Within harmonic transition-state theory on rev-vdW-DF2, the reaction Ru(chd)(CO)3* → Ru(chd)(CO)2* + CO* on Ru(0001) precovered with 7.5 H per nm² (1.59 nm² cell, chd: 1,3-cyclohexadiene) (remark: this method missed its lab check on clean surfaces' barriers; may be too fast, as any rise to the separated fragments isn't counted) is found to have a lg(k_fwd/s⁻¹) at 200 °C of 11.6, a lg(k_fwd/s⁻¹) at 300 °C of 11.9, a lg(k_fwd/s⁻¹) at 400 °C of 12.1 and a log10 of the reactive sticking probability at 300 °C, assuming no blocking by the layer of 0.0.
the reaction CHOH* → COH* + H* on Si-terminated IrSi(011) (axes b < a < c) was studied in harmonic transition-state theory on RPBE//rev-vdW-DF2, where its lg(k_fwd/s⁻¹) at 200 °C equals 2.3, its lg(k_fwd/s⁻¹) at 300 °C equals 4.2, its lg(k_fwd/s⁻¹) at 400 °C equals 5.6 and its lg(k_rev/s⁻¹) at 300 °C, site-normalised, unit coverages equals 4.6.
Within harmonic transition-state theory on rev-vdW-DF2, HCHO(ads) → HCO(ads) + H(ads) on the Mo(111) surface (remark: this method missed its lab check on barriers) is found to have a lg(k_fwd/s⁻¹) at 200 °C of 8.8, a lg(k_fwd/s⁻¹) at 300 °C of 9.6, a lg(k_fwd/s⁻¹) at 400 °C of 10.2, a lg(k_rev/s⁻¹) at 300 °C, site-normalised, unit coverages of 8.3 and a base-10 logarithm of the reactive sticking coefficient at 300 °C of 0.0.
the reaction AlH(CH3)2F* + TiF3* → Al(CH3)2F* + TiHF3* on Al-terminated Al3Ti(110) was studied in harmonic transition-state theory on optB88-vdW//rev-vdW-DF2 (remark: the same calculation in rev-vdW-DF2 missed its lab check on barriers), where its log10(kf/s⁻¹) at 200 °C, per site at unit coverages equals 9.9, its log10(kf/s⁻¹) at 300 °C, per site at unit coverages equals 10.4, its log10(kf/s⁻¹) at 400 °C, per site at unit coverages equals 10.7 and its lg(k_rev/s⁻¹) at 300 °C, site-normalised, unit coverages equals 7.6.
Within harmonic transition-state theory on optB88-vdW//rev-vdW-DF2, BC_ad → B_ad + Cad on iridium (211) (remark: the same calculation in rev-vdW-DF2 missed its lab check on barriers) is found to have a lg(k_fwd/s⁻¹) at 200 °C of 4.1, a lg(k_fwd/s⁻¹) at 300 °C of 5.6, a lg(k_fwd/s⁻¹) at 400 °C of 6.7 and a lg(k_rev/s⁻¹) at 300 °C, site-normalised, unit coverages of 3.6.
the fragmentation of surface-bound SiI₃N(CH₃)₂ into surface-bound N(CH₃)₂ and SiI₃ on the Si-terminated (021) plane of C49-type TiSi₂ (a shortest, b longest) was studied in harmonic transition-state theory on optB88-vdW//rev-vdW-DF2 (remark: the same calculation in rev-vdW-DF2 missed its lab check on barriers; only an estimate, as no saddle converged), where its lg(k_fwd/s⁻¹) at 200 °C equals -0.6, its lg(k_fwd/s⁻¹) at 300 °C equals 1.8, its lg(k_fwd/s⁻¹) at 400 °C equals 3.4 and its base-10 logarithm of the reactive sticking coefficient at 300 °C equals -8.8.
the reaction SiHCl* → SiCl* + H* on Si-terminated tetragonal WSi2(112) was studied in harmonic transition-state theory on optB88-vdW//rev-vdW-DF2 (remark: the same calculation in rev-vdW-DF2 missed its lab check on barriers; the barrier may be too low, as DFT didn't follow the whole path), where its lg(k_fwd/s⁻¹) at 200 °C equals 6.4, its lg(k_fwd/s⁻¹) at 300 °C equals 7.5, its lg(k_fwd/s⁻¹) at 400 °C equals 8.3 and its lg(k_rev/s⁻¹) at 300 °C, site-normalised, unit coverages equals 6.3.
Within harmonic transition-state theory on r2SCAN+rVV10//rev-vdW-DF2, the reaction CNH* → CN* + H* on Al-terminated RuAl(100) (remark: the same calculation in rev-vdW-DF2 missed its lab check on barriers; a much lower path may exist) is found to have a lg(k_fwd/s⁻¹) at 200 °C of 0.9, a lg(k_fwd/s⁻¹) at 300 °C of 3.2, a lg(k_fwd/s⁻¹) at 400 °C of 4.8 and a lg(k_rev/s⁻¹) at 300 °C, site-normalised, unit coverages of -1.0.
Within harmonic transition-state theory on optB88-vdW//rev-vdW-DF2, HN(CH₃)₂(ads) → CH₃NHCH₂(ads) + H(ads) on the Ni(111) surface (remark: the same calculation in rev-vdW-DF2 missed its lab check on barriers) is found to have a lg(k_fwd/s⁻¹) at 200 °C of 4.1, a lg(k_fwd/s⁻¹) at 300 °C of 5.6, a lg(k_fwd/s⁻¹) at 400 °C of 6.7, a lg(k_rev/s⁻¹) at 300 °C, site-normalised, unit coverages of 5.8 and a base-10 logarithm of the reactive sticking coefficient at 300 °C of -1.1.
Within harmonic transition-state theory on optB88-vdW//rev-vdW-DF2, RhO₂(ads) → RhO(ads) + O(ads) on the Rh(211) surface (remark: the same calculation in rev-vdW-DF2 missed its lab check on barriers) is found to have a lg(k_fwd/s⁻¹) at 200 °C of 9.9, a lg(k_fwd/s⁻¹) at 300 °C of 10.4, a lg(k_fwd/s⁻¹) at 400 °C of 10.8 and a lg(k_rev/s⁻¹) at 300 °C, site-normalised, unit coverages of 8.1.
the surface reaction CH₂CH_ads → CH₂_ads + CH_ads on Mo₃Si(110), Si termination was studied in harmonic transition-state theory on r2SCAN+rVV10//rev-vdW-DF2 (remark: the same calculation in rev-vdW-DF2 missed its lab check on barriers), where its lg(k_fwd/s⁻¹) at 200 °C equals 0.7, its lg(k_fwd/s⁻¹) at 300 °C equals 2.9, its lg(k_fwd/s⁻¹) at 400 °C equals 4.4 and its lg(k_rev/s⁻¹) at 300 °C, site-normalised, unit coverages equals 5.6.
Within harmonic transition-state theory on optB88-vdW//rev-vdW-DF2, the breakdown of surface-bound Al(CH₃)₃ to adsorbed Al(CH₃)₂ and CH₃ fragments on Al-terminated θ-CuAl₂(001) precovered with 5.5 × 10¹⁴ Cl atoms/cm² (surface cell area 1.46 nm²) (remark: the same calculation in rev-vdW-DF2 missed its lab check on clean surfaces' barriers; the surface itself rearranges; the layer rearranges into a higher form than its reference, and a lower one may exist; may be too fast, as any rise to the separated fragments isn't counted) is found to have a lg(k_fwd/s⁻¹) at 200 °C of 6.6, a lg(k_fwd/s⁻¹) at 300 °C of 7.5, a lg(k_fwd/s⁻¹) at 400 °C of 8.1 and a log10 of the reactive sticking probability at 300 °C, assuming no blocking by the layer of -3.0.
the reaction CH3CH2CH3* → CH3CH2CH2* + H* on Al/Ir-terminated IrAl(110) was studied in harmonic transition-state theory on rev-vdW-DF2 (remark: this method missed its lab check on barriers), where its lg(k_fwd/s⁻¹) at 200 °C equals 5.7, its lg(k_fwd/s⁻¹) at 300 °C equals 6.8, its lg(k_fwd/s⁻¹) at 400 °C equals 7.6, its lg(k_rev/s⁻¹) at 300 °C, site-normalised, unit coverages equals 6.2 and its base-10 logarithm of the reactive sticking coefficient at 300 °C equals -5.4.
the reaction CHCCHO* + O* → CHCCO* + OH* on Cu(111) was studied in harmonic transition-state theory on rev-vdW-DF2 (remark: this method missed its lab check on barriers), where its log10(kf/s⁻¹) at 200 °C, per site at unit coverages equals 4.3, its log10(kf/s⁻¹) at 300 °C, per site at unit coverages equals 6.0, its log10(kf/s⁻¹) at 400 °C, per site at unit coverages equals 7.2 and its lg(k_rev/s⁻¹) at 300 °C, site-normalised, unit coverages equals 3.2.
the MoSi₂(101̄1) surface reaction Mo(OH)* → MoO* + H* (hexagonal crystal structure, Si-terminated slab) was studied in harmonic transition-state theory on RPBE//rev-vdW-DF2, where its lg(k_fwd/s⁻¹) at 200 °C equals 2.9, its lg(k_fwd/s⁻¹) at 300 °C equals 4.5, its lg(k_fwd/s⁻¹) at 400 °C equals 5.7 and its lg(k_rev/s⁻¹) at 300 °C, site-normalised, unit coverages equals 5.3.
the reaction Ta((CH3)3CN)(N(CH3)2)3(NH3)* → Ta((CH3)3CN)(N(CH3)2)3(NH2)* + H* on N-terminated ε-TaN(10-11) was studied in harmonic transition-state theory on RPBE//rev-vdW-DF2 (remark: further bonds break past the saddle), where its lg(k_fwd/s⁻¹) at 200 °C equals 9.6, its lg(k_fwd/s⁻¹) at 300 °C equals 10.3, its lg(k_fwd/s⁻¹) at 400 °C equals 10.7 and its lg(k_rev/s⁻¹) at 300 °C, site-normalised, unit coverages equals -4.8.
Within harmonic transition-state theory on rev-vdW-DF2, *CH₃C(CH₂)NH → *CH₃C(CH₂)N + *H on the Ni/Si-terminated NiSi(111) facet (remark: this method missed its lab check on barriers) is found to have a lg(k_fwd/s⁻¹) at 200 °C of -0.2, a lg(k_fwd/s⁻¹) at 300 °C of 2.1, a lg(k_fwd/s⁻¹) at 400 °C of 3.8 and a lg(k_rev/s⁻¹) at 300 °C, site-normalised, unit coverages of 0.5.
Within harmonic transition-state theory on rev-vdW-DF2, the CH₃N(C)CHCN(CH₂)CH₃ + O → CH₃N(C)CHCN(CH)CH₃ + OH reaction with all species adsorbed on Co(0001) (remark: this method missed its lab check on barriers) is found to have a log10(kf/s⁻¹) at 200 °C, per site at unit coverages of 3.2, a log10(kf/s⁻¹) at 300 °C, per site at unit coverages of 4.9, a log10(kf/s⁻¹) at 400 °C, per site at unit coverages of 6.2 and a lg(k_rev/s⁻¹) at 300 °C, site-normalised, unit coverages of 5.2.
Within harmonic transition-state theory on rev-vdW-DF2, *Rh(CH₂CHCH₂)₃ → *Rh(CH₂CHCH₂)₂(CH₂CHCH) + *H on the Al/Rh-terminated RhAl(110) facet (remark: this method missed its lab check on barriers; the barrier may be too low, as DFT didn't follow the whole path) is found to have a lg(k_fwd/s⁻¹) at 200 °C of 8.0, a lg(k_fwd/s⁻¹) at 300 °C of 8.9, a lg(k_fwd/s⁻¹) at 400 °C of 9.5, a lg(k_rev/s⁻¹) at 300 °C, site-normalised, unit coverages of -5.7 and a base-10 logarithm of the reactive sticking coefficient at 300 °C of -1.8.
Within harmonic transition-state theory on optB88-vdW//rev-vdW-DF2, the reaction H2O* + I* → HI* + OH* on Al/Sc-terminated Al3Sc(111) (remark: the same calculation in rev-vdW-DF2 missed its lab check on barriers) is found to have a log10(kf/s⁻¹) at 200 °C, per site at unit coverages of 2.9, a log10(kf/s⁻¹) at 300 °C, per site at unit coverages of 4.2, a log10(kf/s⁻¹) at 400 °C, per site at unit coverages of 5.2 and a lg(k_rev/s⁻¹) at 300 °C, site-normalised, unit coverages of 9.2.
Within harmonic transition-state theory on optB88-vdW//rev-vdW-DF2, the reaction SiH2OC(CH3)(CHC(CH3)(O))* → SiHOC(CH3)(CHC(CH3)(O))* + H* on Si-terminated CoSi2(111) (remark: the same calculation in rev-vdW-DF2 missed its lab check on barriers; no saddle, as the path falls straight to the products) is found to have a lg(k_fwd/s⁻¹) at 200 °C of 13.0, a lg(k_fwd/s⁻¹) at 300 °C of 13.1, a lg(k_fwd/s⁻¹) at 400 °C of 13.1 and a lg(k_rev/s⁻¹) at 300 °C, site-normalised, unit coverages of 10.1.
Within harmonic transition-state theory on optB88-vdW//rev-vdW-DF2, the reaction SiH* → H* + Si* on Si-terminated TiSi(210) (axes b < c < a) (remark: the same calculation in rev-vdW-DF2 missed its lab check on barriers) is found to have a lg(k_fwd/s⁻¹) at 200 °C of 9.9, a lg(k_fwd/s⁻¹) at 300 °C of 10.5, a lg(k_fwd/s⁻¹) at 400 °C of 10.9 and a lg(k_rev/s⁻¹) at 300 °C, site-normalised, unit coverages of 10.2.
the reaction WO2(CH3)Cl* + H* → WO2Cl* + CH4* on W(110) was studied in harmonic transition-state theory on r2SCAN+rVV10//rev-vdW-DF2 (remark: the same calculation in rev-vdW-DF2 missed its lab check on barriers; the saddle is only one stage's, and another may be higher; DFT didn't follow the whole path), where its log10(kf/s⁻¹) at 200 °C, per site at unit coverages equals -1.7, its log10(kf/s⁻¹) at 300 °C, per site at unit coverages equals 0.8, its log10(kf/s⁻¹) at 400 °C, per site at unit coverages equals 2.6 and its lg(k_rev/s⁻¹) at 300 °C, site-normalised, unit coverages equals 2.8.
the reaction Ti(N(CH3)2)(NH3)(Cp)* → Ti(NH3)(Cp)* + N(CH3)2* on N/Ti-terminated TiN(100) was studied in harmonic transition-state theory on rev-vdW-DF2 (remark: this method missed its lab check on barriers; a lower path, on which other bonds change too, may exist), where its lg(k_fwd/s⁻¹) at 200 °C equals -1.5, its lg(k_fwd/s⁻¹) at 300 °C equals 1.0, its lg(k_fwd/s⁻¹) at 400 °C equals 2.8 and its lg(k_rev/s⁻¹) at 300 °C, site-normalised, unit coverages equals 7.2.